1. [VOF$_{4}$(OH)]2- in aqueous media, singlet octahedral complex: B3LYP-D4/C-PCM with 12 explicit outer waters mean bond length from V to F 1.969 Å, mean bond length from V to oxo 1.578 Å, mean bond length from V to hydroxide 1.798 Å, number of hydrogen bonds donated to the outer waters 1, number of hydrogen bonds accepted from the outer waters 8